Simulation summary

Task: estimate the PBEsol+D3 result for Zn<sub>3</sub>PbTeSSe<sub>2</sub> (Cm, no. 8) (remark: doubtful: the cell and its end members may not have kept one structure).
Answer: formation energy referenced to the Cmm2 phases of PbZn<sub>3</sub>S<sub>2</sub>Se<sub>2</sub> and PbZn<sub>3</sub>Te<sub>2</sub>Se<sub>2</sub> -6.038 meV atom⁻¹